compound  space group  case  functional  remark  result
tetragonal Sb2S2Te  No. 139  at a pressure of 4.5 GPa  TPSS  doubtful  DOS within ~0.2 eV of EF 0.111 states/eV per atom
rhombohedral Zr4WSi5  No. 166  at a pressure of 6 GPa  GGA-PBE  -  DOS within ~0.2 eV of EF 0.365 states/eV per atom
tetragonal TlCu4S3  No. 123  -  TPSS  -  DOS within ~0.2 eV of EF 0.468 states/eV per atom
Zr3P2S3  P-62m  -1.5% uniaxial strain along [0001]  GGA-PBEsol  -  DOS within ~0.2 eV of EF 0.187 states/eV per atom; E(ε) − E(0) 2.045 meV per atom; longitudinal stress in uniaxial tension (+) or compression (−) -2.078 GPa
cubic NiTa2  No. 225  +0.8% [001] uniaxial strain  WC  -  DOS within ~0.2 eV of EF 1.218 states/eV per atom
tetragonal Rb2PdAgF6  No. 139  -3% [001] uniaxial strain  GGA-PBEsol  -  DOS within ~0.2 eV of EF 0.372 states/eV per atom; E(ε) − E(0) 3.460 meV per atom
monoclinic Pt3NiGeSi3  No. 6  +2% strain along the [100] axis, no transverse cell relaxation  GGA-PBEsol  -  DOS within ~0.2 eV of EF 0.281 states/eV per atom; E(ε) − E(0) 4.625 meV per atom; longitudinal stress in uniaxial tension (+) or compression (−) 4.974 GPa
rhombohedral Nb2Si3C5  No. 160  -  LAK  -  DOS within ~0.2 eV of EF 0.342 states/eV per atom
tetragonal TiHfCN  No. 123  -  r²SCAN  -  DOS within ~0.2 eV of EF 0.295 states/eV per atom; ⟨vF⟩ 6.675 10⁵ m/s; polycrystalline shear modulus in the Voigt-Reuss-Hill approximation 206.1 GPa; isotropic Young's modulus in the Voigt–Reuss–Hill (VRH) scheme 490.0 GPa; elastic constant C11 510.0 GPa; elastic constant C12 132.9 GPa
TiTaRu2  P4/mmm  at 2 GPa  GGA-PBE  -  DOS within ~0.2 eV of EF 0.812 states/eV per atom; ⟨vF⟩ 3.036 10⁵ m/s
tetragonal Tl2SbBi  No. 115  lattice parameters set to In2SbBi values  rev-vdW-DF2  -  DOS within ~0.2 eV of EF 0.187 states/eV per atom; ⟨vF⟩ 5.850 10⁵ m/s
TaSiCSn  Pmm2  -  GGA-PBE  doubtful  DOS within ~0.2 eV of EF 0.630 states/eV per atom; ⟨vF⟩ 3.096 10⁵ m/s
orthorhombic Ti3VSi4  No. 47  biaxial ε∥ = -1.5%, (010) plane  GGA-PBE  -  DOS within ~0.2 eV of EF 0.628 states/eV per atom; E(ε) − E(0) 5.470 meV per atom; average in-plane stress (tensile positive) -4.469 GPa
B1 argentous fluoride  -  -  GGA-PBEsol  doubtful  DOS within ~0.2 eV of EF 0.218 states/eV per atom
trigonal W2MoCrN4  No. 156  biaxial ε∥ = +2%, (10-10) plane  LDA (VWN)  doubtful  DOS within ~0.2 eV of EF 0.502 states/eV per atom
Rh2CuAl5  Pm  -  rSCAN  -  DOS within ~0.2 eV of EF 0.260 states/eV per atom
orthorhombic TiMo  No. 67  -  LDA  -  DOS within ~0.2 eV of EF 1.371 states/eV per atom
tetragonal ZrGa8  No. 139  -  GGA-PBE  -  DOS within ~0.2 eV of EF 0.565 states/eV per atom
Y2FeAlO6  P4/mmm  at 12 GPa  revTPSS  -  DOS within ~0.2 eV of EF 0.261 states/eV per atom; spin polarisation in the vicinity of the Fermi level -86.93 %; highest spin magnetic moment among all atomic sites 0.973 μ_B
CoPt3Si4  Pm  +4.5% shear strain between [010] and [001]  r²SCAN  -  DOS within ~0.2 eV of EF 0.250 states/eV per atom
monoclinic HfTi2NbN4  No. 10  strained +2.25% in shear between [100] and [010]  GGA-PBEsol  -  DOS within ~0.2 eV of EF 0.430 states/eV per atom
Ni2GaAl2  P3m1  -  rSCAN  -  DOS within ~0.2 eV of EF 0.248 states/eV per atom
cubic BaSrHfTaO6  No. 216  -  GGA-PBE  -  DOS within ~0.2 eV of EF 0.205 states/eV per atom
ZrPt2NiGe4  Pm  -1% uniaxial strain along [010]  GGA-PBE  -  DOS within ~0.2 eV of EF 0.501 states/eV per atom; E(ε) − E(0) 0.410 meV per atom; longitudinal stress in uniaxial tension (+) or compression (−) -0.827 GPa